Calculated properties

hybrid DFT (HSE06) run on Al1 Au1 Sr2 (No. 160) finished: density of states N(E) averaged over approximately EF ± 0.2 eV = 0.662 states/eV per atom, average Fermi velocity = 4.522 10⁵ m/s
hybrid DFT (HSE06) run on Nb1 Ru1 Ta1 V1 (No. 99) finished: density of states N(E) averaged over approximately EF ± 0.2 eV = 0.416 states/eV per atom, average Fermi velocity = 5.548 10⁵ m/s, G_Hill = 89.01 GPa, Hill-averaged Young's modulus = 236.9 GPa, second-order elastic constant C11 = 374.6 GPa, second-order elastic constant C12 = 186.8 GPa
SOGGA run on Al4 As1 N3 (No. 166) finished: density of states N(E) averaged over approximately EF ± 0.2 eV = 0.145 states/eV per atom
hybrid DFT (HSE06) run on In2 S1 Sn1 Te2 (No. 156) finished: density of states N(E) averaged over approximately EF ± 0.2 eV = 0.057 states/eV per atom, G_Hill = 13.12 GPa, Hill-averaged Young's modulus = 34.49 GPa, second-order elastic constant C11 = 61.28 GPa, second-order elastic constant C12 = 33.59 GPa, second-order elastic constant C13 = 22.30 GPa
hybrid DFT (HSE06) run on CeFeGe3 (I4mm) finished: density of states N(E) averaged over approximately EF ± 0.2 eV = 0.353 states/eV per atom
MS-B86bl run on Ti2InAl3 (Cmmm) finished: density of states N(E) averaged over approximately EF ± 0.2 eV = 0.429 states/eV per atom
r²SCAN+SOC run on Pd2CdZn6 (P-62m) finished: density of states N(E) averaged over approximately EF ± 0.2 eV = 0.280 states/eV per atom
HISS run on AuCu5 (P-62m) finished: density of states N(E) averaged over approximately EF ± 0.2 eV = 0.232 states/eV per atom
DFT (PBEsol) run on Au2AgSn (I-4m2) finished: density of states N(E) averaged over approximately EF ± 0.2 eV = 0.264 states/eV per atom, average Fermi velocity = 9.541 10⁵ m/s, G_Hill = 18.62 GPa, Hill-averaged Young's modulus = 53.07 GPa, second-order elastic constant C11 = 139.5 GPa, second-order elastic constant C12 = 108.6 GPa
DFT (PBEsol) run on C1 Ge1 Si6 (No. 156) finished: density of states N(E) averaged over approximately EF ± 0.2 eV = 0.121 states/eV per atom
TM run on Mn6 N1 (No. 162), biaxially strained by +1.6% in the (0001) plane finished: density of states N(E) averaged over approximately EF ± 0.2 eV = 1.110 states/eV per atom, energy relative to the unstrained structure = 7.250 meV/atom, average in-plane normal stress (+ tensile, − compressive) = 7.992 GPa
optPBE-vdW run on Au2 Ca1 Si2 (No. 139) finished: density of states N(E) averaged over approximately EF ± 0.2 eV = 0.292 states/eV per atom